Au on Pd(100), at 370 K and 0.05 ML/s / VASP (PBE) / adatom diffusion barrier on a flat terrace: 0.601 eV / energy barrier for descending a step: 0.497 eV / log10(island count per cm2): 12.25 / proportion of seed left uncovered after 1 monolayers: 1.33 % / atoms exchanged into the seed: 0.1 %
Ca3Ag2Si4(10-10) surface (P-62m) / DFT-r2SCAN / surface energy per unit area: 0.95 J m-2
Ni2RuZnGa2 (Pmma) / DFT-r2SCAN / volume per atom: 12.4 Å3/atom
Ac2Pd2Hg(041) surface (Cmmm) / r2SCAN+rVV10 / surface energy per unit area: 0.98 J m-2
NdNiRuSbAs (P4/nmm) / DFT-r2SCAN / volume per atom: 18.8 Å3/atom
K10Cd2O7 (P-1) / DFT-r2SCAN / net magnetization: 0.00 Bohr magnetons per atom
MgSb2O6 (magnesium antimonate) (P-31m) / NEVPT2 / Ni²⁺ ³A_2 → ³T_1(F) transition energy: 1.13 eV / E(³T_1(P)) of Ni²⁺: 2.88 eV
CaGaC3 (P6/mmm) / a learned potential, on slabs that it relaxed and DFT didn't / area-weighted surface energy of the Wulff shape (MLIP-relaxed slabs, no DFT relaxation): 1.19 J m-2 / percentage area of the dominant form in the equilibrium habit, from slabs optimised with a machine-learned interatomic potential and not DFT: 45 % / equilibrium crystal shape (ECS) flatness (slabs relaxed by ML potential, not DFT): 3.01 / elongation of the equilibrium crystal shape from slabs relaxed with a machine-learned potential rather than DFT: 1 / Wulff shape sphericity (MLIP-relaxed slabs, no DFT relaxation): 0.78